First-principles data

Pd2Cu7Al3 (Imm2, No. 44)
functional: PET-OMat-S (machine-learned potential)
K0: 142 GPa

Y6In2N (Fm-3m, No. 225)
functional: HSE
remark: doubtful: it includes the strain energy of another functional's geometry
E_form: -0.7 eV atom⁻¹

InAl3Sb4 (R3m), (11-20) surface, 11.1 Å film
functional: HSE
ionisation energy: 5.1 eV

Y2Pd6B (R-3m, No. 166)
functional: r²SCAN
calculated bandgap energy: 0.0 eV

LaAg2Al2 (P4/nmm, No. 129), neutral missing aluminum atom (5-fold site), 40-atom cell
functional: r²SCAN
average outward displacement of the defect's nearest neighbors: -0.051 angstrom
max. displacement of host atoms: 0.087 angstrom

Al2GaB3N6(10-10) surface (P31m, No. 157), 12.8 Å film
functional: GGA-PBEsol
electron affinity χ: 2.5 eV

TiRhGe (P63/mmc), (10-10) surface, 11.2 Å film
functional: r²SCAN
N(E) within ~0.2 eV of EF: 0.704 states/eV per atom

Sc2CdSnO6 (R3, No. 146), zirconium dopant on a scandium site (site 2 of 2), 1 in 8
functional: mBEEF
calculated max. energy gap near EF: 3.207 eV
calculated ε(lowest unoccupied) − ε(highest occupied): 0.000 eV

CaYPt2 (Fm-3m), Au substituting for Pt, 1 in 16
functional: SevenNet-0 (machine-learned potential)
substitutional energy: 0.3 eV

MnCo2Pd3Ni9 (Cm, No. 8)
functional: GAM
remark: doubtful: it includes the strain energy of another functional's geometry
E_form: 0.1 eV atom⁻¹

In3Al2PSb4 (Cm, No. 8)
functional: GGA-PBEsol
average volume per atom: 30 Å³/atom

K2TiNbO6 (P4mm, No. 99), bismuth dopant on a titanium site, 1 in 4
functional: r²SCAN
spin polarisation of the electronic states near the Fermi level: -48.85 %
maximum local spin moment: 0.383 Bohr magnetons

BeCd3Te4 (P-43m, No. 215)
functional: PBEsol+D3
calculated max. energy gap near EF: 1.103 eV
calculated ε(lowest unoccupied) − ε(highest occupied): 1.103 eV

ScPt2In, film with its surfaces parallel to the (110) planes, about 7 Å thick, with Sn for the outermost In
functional: optB86b-vdW
remark: doubtful
WF: 4.4 eV

HfVGa(100) surface (P4/nmm, No. 129), 7.4 Å film
functional: r²SCAN
average nearest-neighbour interatomic distance: 2.598 angstrom
z_max − z_min of the slab's atomic positions: 5.803 angstrom
min. internuclear distance: 2.491 angstrom

Ti2RuNiSb2(110) surface (I-42d, No. 122), 6.3 Å film
functional: TASK
ionisation energy: 3.8 eV